At the ωB97M-V/SMD//B3LYP-D4 with no outer waters level, the aqueous conversion of [Co(SO4)2(H2O)4]⁻ (octahedral, singlet, ligand bound by 2 sulfuryl O) to [Co(SO4)2(H2O)4]⁻ (octahedral, quintet, ligand bound by 2 sulfuryl O) (ligand, in any protonation state: sulfate) (remark: not checked against measurements) shows a ΔG°(25 °C) of 39.9 kJ/mol.